Computed values

With r2SCAN+rVV10, we obtain for monoclinic yttrium bismuth selenide Y5BiSe4 in C2/m an occupied Se 4p band centre relative to E_F of -5.26 eV.